Computed values

DFT (r2SCAN) predicts that the Ti3O5(101) surface [C2/m, No. 12] has a surface energy of 1.0 J/m².

hybrid DFT (HSE06) predicts that NbFe3Ba3Si2O14 [P321, No. 150] has a volume of 15 Å³ per atom.

DFT (r2SCAN) predicts that Cu2KAsS3 [P-1, No. 2] has a density of 3.89 g/cm³, an energy above competing phases of 12 meV/atom and a cohesive energy of 3.47 eV/atom.

r²SCAN+rVV10 gives CrSeBr [Pmmn, No. 59] a formation energy of -0.9 eV per atom.

DFT (r2SCAN) predicts that the AlAu5Cu2(010) surface [Pbam, No. 55] has a work function of 4.7 eV.

band alignment (HSE06, as a correction to r²SCAN) gives the YGd3O6(21-34) surface [R-3, No. 148] (remark: about 0.3 eV less on a face of like energy) a barrier for holes from InP by HSE06 of 0.26 eV and a limiting barrier from InP by HSE06 at the most stable face of 0.26 eV.

In experiments on Mg2GeSe4 (orthorhombic, Pnma), the band gap is 2.02 eV (single crystal). hybrid DFT (HSE06) gives Mg2GeSe4 [I-42m, No. 121] a calculated least direct gap of 3.21 eV.

DFT (r2SCAN) gives Ni12Ca2Si7 [P-6, No. 174] a shear modulus of 47 GPa and a Young's modulus of 129 GPa.